DFT results

SrTiO3 in the amorphous state, reaction Ti-O + HF → Ti-F + H-O of one molecule with one Ti-O bond, at one 1.8 Å bond picked as typical, with the attacked Ti bonded to 4 O, and the leaving O to 1 Ti and 4 Sr at angles of 83°, 86°, 106° and 120° to the bond, in the product by r2SCAN+rVV10 (remark: a learned potential made the glass; other bonds change too; the molecule falls apart with no barrier; the attacked bond doesn't fully break) -> net Bader charge of the titanium atom under attack 2.24 e, AIM charge on the departing oxygen atom -1.35 e, Bader charge on the F atom of the molecule -0.81 e, net atomic charge of the transferred H from Bader analysis 0.60 e